CuAl2-type Fe2B was studied in DFT (r2SCAN), where its percent expansion of the a axis for 1% volume expansion equals 0.31 and its percentage lattice strain Δc/c at 1% volume dilatation equals 0.38.
Sr3SiO in Imma was studied in r2SCAN+rVV10, where its percent expansion of the a axis for 1% volume expansion equals 0.34, its Δb/b (%) per 1% ΔV/V equals 0.36 and its percentage lattice strain Δc/c at 1% volume dilatation equals 0.30.
B-type Sc2O3 in No. 12 was studied in DFT (r2SCAN), where its percent expansion of the a axis for 1% volume expansion equals 0.45, its Δb/b (%) per 1% ΔV/V equals 0.29 and its percentage lattice strain Δc/c at 1% volume dilatation equals 0.27.
BiSm2O2 in No. 139 was studied in DFT (r2SCAN), where its percent expansion of the a axis for 1% volume expansion equals 0.27 and its percentage lattice strain Δc/c at 1% volume dilatation equals 0.45.
Ni4ScAs2 in No. 136 was studied in DFT (r2SCAN), where its percent expansion of the a axis for 1% volume expansion equals 0.39 and its percentage lattice strain Δc/c at 1% volume dilatation equals 0.23.
Be2SnGeP4 in I-4 was studied in DFT (r2SCAN), where its percent expansion of the a axis for 1% volume expansion equals 0.34 and its percentage lattice strain Δc/c at 1% volume dilatation equals 0.32.
PtNiSi2 in No. 11 was studied in DFT (r2SCAN), where its percent expansion of the a axis for 1% volume expansion equals 0.29, its Δb/b (%) per 1% ΔV/V equals 0.35 and its percentage lattice strain Δc/c at 1% volume dilatation equals 0.36.
Within DFT (r2SCAN), NiZrP2 in No. 129 is found to have a percent expansion of the a axis for 1% volume expansion of 0.34 and a percentage lattice strain Δc/c at 1% volume dilatation of 0.31.
Within DFT (r2SCAN), L10 ZnPd is found to have a percent expansion of the a axis for 1% volume expansion of 0.29 and a percentage lattice strain Δc/c at 1% volume dilatation of 0.41.
Ag3AsS4 in No. 121 was studied in DFT (r2SCAN), where its percent expansion of the a axis for 1% volume expansion equals 0.33 and its percentage lattice strain Δc/c at 1% volume dilatation equals 0.34.
Within DFT (r2SCAN), Hf5Al3N in P63/mcm is found to have a percent expansion of the a axis for 1% volume expansion of 0.33 and a percentage lattice strain Δc/c at 1% volume dilatation of 0.35.
Zn3Sr4F14 in No. 189 was studied in DFT (r2SCAN), where its percent expansion of the a axis for 1% volume expansion equals 0.37 and its percentage lattice strain Δc/c at 1% volume dilatation equals 0.27.
In2ZnSe2S2 in No. 5 was studied in r2SCAN+rVV10, where its percent expansion of the a axis for 1% volume expansion equals 0.26, its Δb/b (%) per 1% ΔV/V equals 0.36 and its percentage lattice strain Δc/c at 1% volume dilatation equals 0.34.
Dy(HCO2)3 in No. 160 was studied in DFT (r2SCAN), where its percent expansion of the a axis for 1% volume expansion equals 0.29 and its percentage lattice strain Δc/c at 1% volume dilatation equals 0.42.
Within DFT (r2SCAN), Bi2LuO4Cl in No. 123 is found to have a percent expansion of the a axis for 1% volume expansion of 0.17 and a percentage lattice strain Δc/c at 1% volume dilatation of 0.65.
Within DFT (r2SCAN), MgBa4Si2N6 in No. 70 is found to have a percent expansion of the a axis for 1% volume expansion of 0.26, a Δb/b (%) per 1% ΔV/V of 0.46 and a percentage lattice strain Δc/c at 1% volume dilatation of 0.28.